## C18H34B2FeN2 (P-1, No. 2)
r²SCAN+rVV10 results
heat of formation: -0.10 eV/atom

## La12Rh6In (Im-3)
r2SCAN meta-GGA results
heat of formation: -0.63 eV/atom

## Li2USnTe4 (P2/m, No. 10)
r²SCAN+rVV10 results
heat of formation: -0.86 eV/atom

## AgCu4F7 (Imm2)
r2SCAN meta-GGA results
heat of formation: -1.48 eV/atom

## KNaGa2Br8 (R-3)
r²SCAN+rVV10 results
heat of formation: -1.29 eV/atom

## NaGe3SbTe5 (R3m, No. 160)
r²SCAN+rVV10 results
heat of formation: -0.23 eV/atom

## Y3Mg3PtCuAl (P-6, No. 174)
r2SCAN meta-GGA results
heat of formation: -0.53 eV/atom

## Mg2In2S5 (P-3m1, No. 164)
r²SCAN+rVV10 results
heat of formation: -1.16 eV/atom

## K3AgCd2Cl9 (P-3m1, No. 164)
r²SCAN+rVV10 results
heat of formation: -1.58 eV/atom

## Mg6InGa6 (Immm, No. 71)
r2SCAN meta-GGA results
heat of formation: -0.06 eV/atom

## Zn7Al3 (C2/m, No. 12)
r2SCAN meta-GGA results
heat of formation: 0.04 eV/atom

## Li2Ta3N5 (C2/m)
r2SCAN meta-GGA results
heat of formation: -1.30 eV/atom